Simulation summary

We ran r²SCAN ΔSCF on r²SCAN+rVV10 geometries on a surface Hf atom (bonded to 5 O, and to O of the adsorbate; 0.8 Å below the adsorbate-free surface's top heavy atom) beside intact adsorbed CO2 on pristine monoclinic HfO$_2$(001) (adsorbed at a surface density of 0.95 × 10¹⁴ per cm²) (remark: its lab check passed, but had no case like this; the surface is metastable, as it has a lower form; its calibration, in a metal, may not carry over; less sure for a transition metal in a compound) and found that its binding energy E$_b$ of the hafnium 4f7/2 level with respect to the vacuum level of the surface without adsorbates (calibrated to one measured line) is 22.25 eV.